Calculated properties

According to MS-PBEl, CdGeTe (P3m1) has a density of states within about 0.2 eV of the Fermi level of 0.368 states/eV per atom and a mean Fermi velocity of 7.364 10⁵ m/s.
At the DFT-LDA level, PdCoFeV (Pmmm) (remark: doubtful) shows a computed band gap of 0.00 eV.